Computed values

[r²SCAN+U] Tl4TiSnO6 (No. 11): mass per unit volume = 7.31 g/cc